DFT results

the reaction MoCp(CO)2(NO)* → MoCp(CO)(NO)* + CO* on Mo(110) precovered with 1.1 (Cp) per nm² (A = 1.75 nm²) was studied in RPBE//rev-vdW-DF2 (remark: the barrier may be too high, as the path starts above the reactants' lowest state), where its energy of the transition state relative to the gas-phase reactant equals -2.86 eV.

the reaction Rh(acac)3* → Rh(CH3C(O)CHC(CH2)O)(acac)2* + H* on Rh(111) precovered with 3.8 CO per nm² (1.57 nm² cell, acac: acetylacetonate) was studied in rev-vdW-DF2 (remark: this method missed its lab check on clean surfaces' barriers; the barrier may be too high, as the path starts above the reactants' lowest state; any barrier to entering the layer is left out), where its energy of the transition state relative to the gas-phase reactant equals -2.56 eV.

the reaction SiH3OC(CH3)(CHC(CH3)(O))* → SiH2OC(CH3)(CHC(CH3)(O))* + H* on Ru/Si-terminated CsCl-type RuSi(110) was studied in r²SCAN+rVV10//rev-vdW-DF2 (remark: the same calculation in rev-vdW-DF2 missed its lab check; it probably has a faster way to split), where its energy of the transition state relative to the gas-phase reactant equals -2.06 eV.

CO₂* decomposition into CO* and O* on ruthenium (0001) precovered with 5.9 CO nm⁻² (A = 1.02 nm²) was studied in optB88-vdW//rev-vdW-DF2 (remark: the same calculation in rev-vdW-DF2 missed its lab check on clean surfaces' barriers; any barrier to entering the layer is left out), where its energy of the transition state relative to the gas-phase reactant equals -0.09 eV.

the reaction Cu(hfac)(cod)* → Cu(CF3C(O)CC(CF3)O)(cod)* + H* on Cu(111) (cod: 1,5-cyclooctadiene, hfac: hexafluoroacetylacetonate) was studied in RPBE//rev-vdW-DF2 (remark: only an estimate, as no saddle converged), where its energy of the transition state relative to the gas-phase reactant equals 2.85 eV.

Within rev-vdW-DF2, the reaction HCN* → CH* + N* on Si-terminated tetragonal MoSi2(112) precovered with 16.9 Si per nm² (1.24 nm² cell) (remark: this method missed its lab check on clean surfaces' barriers; the layer has a lower arrangement that the search missed; the barrier may be too high, as the path starts above the reactants' lowest state; the surface itself rearranges; counts from the reactant's rearranged layer; the top may be too high, as its layer is in a higher form than the reactant's) is found to have an energy of the transition state relative to the gas-phase reactant of -0.59 eV and an energy of the transition state less that on the clean surface, both relative to the gas of 0.01 eV.

Within RPBE//rev-vdW-DF2, bond scission in adsorbed SiCl₃OCH(CH₃)₂ yielding SiCl₂OCH(CH₃)₂* + Cl* on the Si/Ti-terminated (131) plane of the C54 polymorph of TiSi₂ (Miller indices for a < b < c) is found to have an energy of the transition state relative to the gas-phase reactant of 0.53 eV.

the reaction Al(CH3)3* → Al(CH3)2* + CH3* on Al/Ni-terminated NiAl(110) precovered with 1.2 acac per nm² (1.64 nm² cell, acac: acetylacetonate) was studied in RPBE//rev-vdW-DF2, where its energy of the transition state relative to the gas-phase reactant equals 0.30 eV.

Within RPBE//rev-vdW-DF2, the reaction SiCl3I* → SiCl2I* + Cl* on Co/Si-terminated CoSi(100) (remark: DFT didn't follow the whole path) is found to have an energy of the transition state relative to the gas-phase reactant of 0.37 eV.

the elementary step CH₃CCH* + * → CH₂CCH* + H* on RuAl(100) with Al termination was studied in rev-vdW-DF2 (remark: this method missed its lab check), where its energy of the transition state relative to the gas-phase reactant equals -0.18 eV.

Within optB88-vdW//rev-vdW-DF2, the reaction H2* → 2 H* on Al-terminated θ-CuAl2(001) precovered with 9.6 Cl per nm² (A = 1.46 nm²) (remark: the same calculation in rev-vdW-DF2 missed its lab check on clean surfaces' barriers; the layer has a lower arrangement that the search missed; the saddle has no imaginary mode on a rigid slab; the surface itself rearranges; may include a further rebuilding of the surface; DFT didn't follow the whole path) is found to have an energy of the transition state relative to the gas-phase reactant of 1.05 eV.

the reaction AlH(CH3)2* → AlH(CH3)* + CH3* on Al/Ir-terminated IrAl(110) was studied in optB88-vdW//rev-vdW-DF2 (remark: the same calculation in rev-vdW-DF2 missed its lab check; it probably has a faster way to split), where its energy of the transition state relative to the gas-phase reactant equals -2.36 eV.